Computed values

## Y4GeTe2Se [P2/m]
r²SCAN+rVV10 results
bulk modulus B: 71 GPa

## CaAu4Bi4 [I4/m]
r²SCAN+rVV10 results
bulk modulus B: 55 GPa

## HfFeRuSi [F-43m]
r2SCAN results
bulk modulus B: 235 GPa

## ordered BaSe0.5S0.5 [I41/amd]
r²SCAN+rVV10 results
bulk modulus B: 44 GPa

## ordered Ba0.5Ca0.5Ga2 [Imm2]
r2SCAN results
bulk modulus B: 45 GPa

## MgFeGeO4 [Imma]
r²SCAN+U results
bulk modulus B: 181 GPa

## BaZn2Sb2 [Pnma]
r²SCAN+rVV10 results
bulk modulus B: 48 GPa

## Sr5Mg [C2/m]
r2SCAN results
bulk modulus B: 13 GPa

## Rh4Cu [I4/m]
r2SCAN results
bulk modulus B: 256 GPa

## La4IrSn2 [C2/m]
r2SCAN results
bulk modulus B: 55 GPa

## Ca2Pt3AuAl4 [P-4m2]
r2SCAN results
bulk modulus B: 107 GPa

## InCrF4 [C2/c]
r²SCAN+U results
bulk modulus B: 39 GPa